| formula | system | method | remark | result |
|---|---|---|---|---|
| wz-Al0.67Sc0.33N with Ge and compensating vacancies on 6.25% and 2.08% of the cation lattice sites, respectively | stress-free, one quasi-random Al28Sc16Ge3N48 cell, single domain | HSE06 | not checked against measurements | e33 piezoelectric coefficient 2.53 C/m²; e31 piezoelectric coefficient -0.54 C/m²; e15 piezoelectric coefficient -0.24 C/m²; effective piezoelectric stress coefficient e31,f of a clamped film -2.08 C/m² |
| m-ZrO2(-111) hydroxylated with 4.5 bridging OH nm⁻² | reaction [C2H5O]* + Hf(NMe2)4 → NMe2* + [C2H5O]Hf(NMe2)3 (Hf(NMe2)4 = tetrakis(dimethylamido)hafnium) at a full inhibitor layer of ethanol (bound by EtOH + OH* → C2H5O* + H2O; 4.5 per nm²), 1.33 nm² cell | ωB97M-V//r2SCAN+rVV10 | not checked against measurements; other bonds change too | ΔE_rxn (separated reactants → adsorbed products) -0.05 eV; overall energy change of reaction from isolated reactants to isolated products 0.57 eV |
| dissociation of GeHCl into GeH and Cl in the gas phase | - | B2GP-PLYP-D3(BJ)//ωB97X-D3(BJ) | not checked against measurements | 0 K bond dissociation energy 4.00 eV |
| adsorbed Ru(CH2CHCH2)2 on Ru(0001) | - | RPBE//rev-vdW-DF2 | the same calculation in rev-vdW-DF2 missed its lab check | formation energy relative to Ru(s), CH4(g) and H2(g) 7.35 eV |
| H interstitial in amorphous In-Ga-Zn-O (In:Ga:Zn = 4:1:1) | mean over sites | r2SCAN | a learned potential made the glass; not checked against measurements | minimum activation energy for a single proton jump to another O, charge state +1 0.55 eV |
| pre-reactive complex in the gas-phase insertion reaction of PtCl2(CO)2 with SiCl2 to give Pt(SiCl3)Cl(CO)2 | singlet | ωB97X-D3(BJ) | - | platinum–chlorine distance for the bond that the reaction cleaves 2.32 Å; Mayer bond index of the Pt-Cl bond that the reaction cleaves 0.62; Pt–Si separation for the bond created by the reaction 3.75 Å; Mayer bond index of the Pt-Si bond that the reaction creates 0.00; Si–Cl separation for the bond created by the reaction 2.52 Å; Mayer bond index of the Si-Cl bond that the reaction creates 0.45 |
| aqueous Si–Si bond cleavage in Si(SiH3)F2-SiH3 (a cluster model of silicon) by H2O with the assistance of HF | 3 further explicit waters, etchant at 1 mol/L, associative path | r2SCAN-D4/SMD//B3LYP-D4 | this method missed its lab check; the change with temperature is unreliable | log10 of the pseudo-first-order Eyring rate constant per bond in s⁻¹ at 80 °C and 1 mol/L etchant -2.0 |
| gas-phase dissociation BH3(NHMe2) → BH3 + HNMe2 | - | r2SCAN-D4//ωB97X-D3(BJ) | not checked against measurements | 0 K bond dissociation energy 1.57 eV |